Simulation summary

1. Cd2Cl3Li2P (space group No. 115): r²SCAN+rVV10 E_f -1.32 eV/atom
2. Be3MgTe6Zn2 (space group No. 5): r²SCAN+rVV10 shear modulus 29 GPa, modulus of elasticity in tension 73 GPa
3. La2SnTe (space group No. 166): r²SCAN shear modulus 27 GPa, modulus of elasticity in tension 69 GPa
4. MoO48Te12W3(111) slab (space group No. 2): r²SCAN (remark: may be polar) γ_surf 1.30 J m-2
5. N4ZnZr8 (space group No. 87): r²SCAN elongation of the Wulff shape 1.07, equilibrium crystal shape (ECS) flatness 1, Wulff area fraction of the main facet family 42 %, ⟨γ⟩_Wulff 1.83 J m-2, formation energy ΔE_f for a 5 nm crystallite -1.017 eV/atom, particle sphericity from the Wulff construction 0.94
6. BaMn3O14P4 (space group No. 14): r²SCAN+U bulk modulus K 85 GPa
7. Co3Pd4Rh2 (space group No. 139): r²SCAN shear modulus 79 GPa, modulus of elasticity in tension 208 GPa
8. NbMo2O6 (space group P42/mnm): r²SCAN E_f -2.30 eV/atom
9. Cu2ZnSiS4 (copper zinc silicon sulfide) (space group No. 7), (032) slab: r²SCAN (remark: may be polar) γ_surf 0.49 J m-2
10. LaNi4Ru (space group No. 65): r²SCAN bulk modulus K 142 GPa
11. Li8Na2O5 (space group No. 139): r²SCAN total magnetic moment per atom 0.00 μ_B/atom
12. Fe4Sn2B (space group I4/mcm), (110) surface: r²SCAN γ_surf 0.83 J m-2
13. C4Cs6Pd3(12-32) slab (space group No. 148): r²SCAN γ_surf 0.31 J m-2
14. AlMoO4Zn (space group No. 115): r²SCAN D_calc 5.86 g/cc, formation energy with respect to competing phases 24 meV/atom, crystal binding energy relative to isolated atoms 5.50 eV/atom
15. cubic Laves phase Co2Y (space group No. 227), no spin: r²SCAN D_calc 7.84 g/cc, crystal binding energy relative to isolated atoms 4.44 eV/atom, N(E_F) 0.962 per eV per atom
16. Cu4O24RuUV6 (space group No. 14): r²SCAN+U+rVV10 maximum atomic magnetic moment μ_max 1.90 Bohr magnetons, net magnetization 0.24 T
17. HoOPZn (space group No. 166): r²SCAN shear modulus 64 GPa, modulus of elasticity in tension 161 GPa
18. Al2BaGe2N6Sr(110) slab (space group No. 26): r²SCAN (remark: about 1.1 eV more on a face of like energy) electron affinity (semilocal DFT) 0.12 eV
19. SiAs2 (silicon diarsenide) (space group No. 62): HSE06 computed energy band gap 1.87 eV
20. BaSe2Te (space group No. 113): r²SCAN+rVV10 shear modulus 25 GPa, modulus of elasticity in tension 61 GPa
21. In7Pd22V3 (space group No. 65): r²SCAN D_calc 10.83 g/cc, formation energy with respect to competing phases 31 meV/atom, crystal binding energy relative to isolated atoms 4.23 eV/atom, N(E_F) 0.49 per eV per atom
22. SrLaIr4 (space group R-3m): r²SCAN E_f -0.56 eV/atom
23. B12MgSi2 (space group No. 74): r²SCAN bulk modulus K 174 GPa
24. Al2InRh3(001) slab (space group No. 123): the study of adsorption in BEEF-vdW (on RPBE's structures) BEEF-vdW ensemble spread in ΔE_ads(CO) 0.21 eV
25. CCd2V2(0001) slab (space group No. 164), slab: large: the study of adsorption in HSE06 (starting from r²SCAN's structures) ΔE_O* (HSE06) 1.83 eV
26. AgRbS3Zr (space group No. 63), elements: metals: r²SCAN lowest energy change on exchanging the positions of two dissimilar atoms 0.71 eV
27. As4BeSn2Zn (space group No. 82): r²SCAN hydrogenic donor binding energy 4.5 meV, a_B* of a hydrogen-like donor 110.5 Å, static dielectric constant for point-charge screening 14.4
28. BBrO (space group No. 62): rev-vdW-DF2 computed energy band gap 3.74 eV
29. Al2GaS2Se2 (space group No. 164): HSE06 computed energy band gap 2.41 eV
30. Zn2TiGeN4 (space group I-4): r²SCAN computed energy band gap 2.83 eV
31. O4TiTl4 (space group No. 86): r²SCAN r2SCAN high-frequency relative permittivity 5.82
32. D019 Co3W(0001) slab: r²SCAN ΔE_CO* (r2SCAN) -2.04 eV